{"formula": "ZnHgMg₂Te₄", "sg": "Pmm2", "case": "+1.6% biaxial strain in the (100) plane", "xc": "PBE0", "calculated E_g [eV]": 2.28}